Calculated properties

r²SCAN+rVV10 predicts that H adsorbed on clean Ag(111), coverage 10.4 nm⁻² (cell area 0.86 nm²) (remark: from a provisional projection) has a mean ICOHP of the intact back bonds to Ag before the modification (surface Ag bonded to 2 H of the added atoms) of -0.62 eV and a mean ICOHP of the intact back bonds to Ag after the modification (surface Ag bonded to 2 H of the added atoms) of -0.54 eV.